DFT results

Compound; Space group; System; Functional; Strain normal to the (0001) plane [%]
Hf4ZrC5; R-3m; -1.5% biaxial strain in the (0001) plane; GGA-PBEsol; 0.860
MgScGaO4; R3m; (0001)-plane biaxial strain: -1.5%; r²SCAN; 1.503
CaCuAlSb2; P3m1; -0.75% biaxial strain in the (0001) plane; GGA-PBEsol; 0.642
ordered Ga0.5Al0.5N; P3m1; (0001)-plane biaxial strain: -1%; GGA-PBEsol; 0.520
HfZrTiTe6; P3m1; (0001)-plane biaxial strain: -1.5%; PBE+D3(BJ); 0.868
ordered Sn0.375Si0.625; R3m; (0001)-plane biaxial strain: +1%; GGA-PBE; -0.416
ordered ZnS0.5Se0.5; P3m1; (0001)-plane biaxial strain: +2.25%; r²SCAN; -1.223
NiAs-type TiAs; -; (0001)-plane biaxial strain: +0.8%; GGA-PBEsol; -0.792
Hg2Zn5S6Te; R3m; -2% biaxial strain in the (0001) plane; GGA-PBEsol; 1.520
ψ-Au3In2; -; (0001)-plane biaxial strain: +2.4%; GGA-PBE; -1.563
GeSi3C3Sn; P3m1; -1.5% biaxial strain in the (0001) plane; GGA-PBEsol; 0.681
Y2Sc3In2N7; R3m; (0001)-plane biaxial strain: -0.5%; GGA-PBEsol; 0.275
B2NP; R3m; (0001)-plane biaxial strain: +1%; LDA; -0.249
PBr3; P6_3; (0001)-plane biaxial strain: -0.5%; r2SCAN+D3(BJ); 0.622
Hf3Nb2C5; R-3m; (0001)-plane biaxial strain: +1.6%; LDA; -0.964
ordered In1.5Ga0.5O3; R3; (0001)-plane biaxial strain: +2%; GGA-PBE; -1.767